Task: estimate the r2SCAN result for Rh7Zn (Fm-3m).
Answer: net moment 0.00 μB per atom

Q: What does r2SCAN give for SnTaS2 (P63/mmc)?
A: The net moment is 0.00 μB per atom.